Calculated properties

Compound & Symmetry & System & Functional & Strain energy per atom [meV atom⁻¹] & Uniaxial stress (+ tensile, − compressive) [GPa] \\
\hline
Tl3SbS3 & R3m & +2.25% uniaxial strain along [11-20] & r²SCAN & 0.901 & 0.410 \\